Computed values

Within DD-RSH-CAM, Ag_Cd in zinc-blende cadmium telluride (F-43m) is found to have a distance between Ag and its nearest neighbor Te in the 0 charge state of 2.77 Å, a silver displacement from the lattice site in the 0 charge state of 0.01 Å, a distance between Ag and its nearest neighbor Te in the -1 charge state of 2.78 Å and a silver displacement from the lattice site in the -1 charge state of 0.01 Å.